First-principles data

- TcHf₂B₂(110) surface [P4/mbm]: DFT-r2SCAN surface formation energy 3.4 J/m2
- Ti₄SiN₃(10-17) surface [R-3m]: DFT-r2SCAN surface formation energy 1.9 J/m2
- Sc3Se4 [C2/m], (101) surface: DFT-r2SCAN surface formation energy 0.5 J/m2
- NiLiAsO₄(010) surface [Imma]: r2SCAN+U surface formation energy 1.3 J/m2
- Pt₇HoGe₂(001) surface [I4/mmm], another cut: DFT-r2SCAN surface formation energy 1.6 J/m2
- AuSi₂P₃(110) surface [Imm2]: DFT-r2SCAN (remark: perhaps lowered by a distortion) surface formation energy 0.7 J/m2
- CIPS (InCuP₂S₆), (113) face: r2SCAN+rVV10 (remark: perhaps lowered by a distortion) surface formation energy 0.4 J/m2
- ZnNiLuSi₂(112) surface [I-4m2], no spin: DFT-r2SCAN surface formation energy 1.4 J/m2
- TaTiO₄(001) surface [Pmn2₁]: DFT-r2SCAN surface formation energy 1.1 J/m2
- ThYO₂N(0001) surface [P3m1]: DFT-r2SCAN (remark: may be polar) surface formation energy 1.0 J/m2
- Sc₂GeS₅(101) surface [P-1]: DFT-r2SCAN surface formation energy 0.6 J/m2
- AlBe₄Pt(01-12) surface [R-3m]: DFT-r2SCAN surface formation energy 1.8 J/m2